DFT results

PBE predicts that HfPtSi (space group F-43m) (on the lattice of TiPtSi) has a computed smallest valence-to-conduction band gap at the same k-point of 2.237 eV.
PBE gives ScCrO3 (space group R3c) (spins ferromagnetic) a formation enthalpy of -2.7 eV/atom.
PBEsol gives O6 Re1 W1 (space group Pmma) a computed E_g of 0.0 eV.
PBEsol gives SiGe (space group P-3m1) a length of lattice vector a of 3.913 Å, a lattice parameter c of 19.39 Å, a ρ_calc of 3.902 g/cm^3, an average nearest-neighbor distance ⟨d_NN⟩ of 2.393 Å and a min. NN distance for Si of 2.369 Å.
GLLB-SC predicts that rutile SnO2 (space group P42/mnm) (-3% uniaxial strain along [001]) has a computed E_g of 3.3 eV. When unstrained SnO2 (tetragonal, P42/mnm) is measured, the band gap is 3.54 eV (300 K).
LDA predicts that TaNbC2 (space group Ama2) (remark: doubtful: it includes the strain energy of another functional's geometry) has a formation enthalpy of -0.2 eV/atom.
PET-OMat-S (machine-learned potential) gives C3 Nb2 Ta1 (space group C2/m) a min. optical phonon freq. at Γ (imag. as negative) of 120.5 cm⁻¹.
PBEsol predicts that N2 Nb1 Ta1 (space group Amm2) (Amm2 order with 58% unlike pairs) has a volume of 11 Å3/atom.
PET-OMat-S (machine-learned potential) predicts that As1 Ga1 In1 Sb1 (space group Pmm2) has a formation enthalpy of -0.2 eV/atom.
PBE predicts that a nanosheet of Mo4 S1 Se7 (remark: doubtful) has an ionization energy of 5.2 eV.
PBE gives Co1 Fe2 Ni1 (space group P4/mmm) (-1.5% biaxial strain in the (001) plane) a magnetization M of 2.0 Bohr magnetons per atom.
PET-OMat-S (machine-learned potential) gives Al2 In1 N4 Y1 (space group P-42m) a formation enthalpy of -1.0 eV/atom.